DFT results

Formula, Symmetry, Case, Theory, Remark, Result
Al7As4Sb3, R3, +1.6% uniaxial strain along [0001], PBEsol, -, mean electron effective mass 0.32 m_e
Bi4 Ge1 Se8 Sn1, -, 2D slab, r²SCAN+D3(BJ), doubtful, ionization energy 5.79 eV
AgAlGeS4, P1, -, r2SCAN, -, median energy of the optical transitions 5.898 eV; energy relative to the I-4 order 96.06 meV/atom
Hf1 O8 Sn3, #21, on the lattice of Sn3GeO8, mBJ, -, calculated smallest direct gap 4.938 eV
Pt1 W8, #139, -, HSE06, -, density of states within about 0.2 eV of the Fermi level 0.556 states/eV per atom
PtAgCu2, P2/m, -, optB86b-vdW, -, volume 14.1 Å³/atom
O6 Sr1 Ta2, #123, +2% biaxial strain in the (001) plane, r2SCAN, doubtful, mean electron effective mass 0.44 m_e
TlInCl6, C2, -2.4% biaxial strain in the (001) plane, mBEEF, -, mean electron effective mass 1.11 m_e
As2 Cu1 Sb1, #122, -, HSE06, -, calculated band gap 0.00 eV
Mo3Co2Cu3, R32, -, r²SCAN+rVV10, "doubtful: a missing or small moment may come from starting with too little spin, or none", density of states within about 0.2 eV of the Fermi level 0.950 states/eV per atom
Al1 Ba3 F1 O4, #140, -, r2SCAN, -, density 5.770 g/cm³; mean distance to the nearest neighbour 2.199 Å; lattice constant a 7.219 Å; lattice constant c 11.53 Å; mean distance from the Ba site to its first shell of neighbours 2.844 Å
C₁₆H₁₄IN₃S₂, #1, -, r²SCAN+D3(BJ), -, calculated band gap 2.83 eV